| compound | space group | method | result |
|---|---|---|---|
| trigonal ScIr2C2 | P-3m1 | DFT (r2SCAN) | average volume per atom 12 Å^3/atom |
| trigonal Sc5Ta4N6 | P-3m1 | DFT (r2SCAN) | formation energy from the elements -1.6 eV per atom |
| triclinic NaLu2OF5 | P1 | hybrid DFT (HSE06) | calculated minimum direct band gap 7.50 eV |
| triclinic K5Na7O6 | P1 | hybrid DFT (HSE06) | calculated minimum direct band gap 3.14 eV |
| Cs2SiI6 | Fm-3m | hybrid DFT (HSE06) | calculated minimum direct band gap 0.81 eV |
| orthorhombic ReBeB | Pnma | DFT (r2SCAN) | net magnetization 0.0 Bohr magnetons per atom |
| monoclinic Ca2NiTeO6 | P21/c | r2SCAN+U | spin polarisation of the current along its most favourable direction 0.0 %; max. AM spin splitting 0.00 eV; average AM spin splitting 0.000 eV; stabilization energy of the best altermagnetic state over the best non-altermagnetic state -0.3 meV per magnetic atom |
| orthorhombic HfRhAs | Pnma | DFT (r2SCAN) | formation energy from the elements -1.1 eV per atom |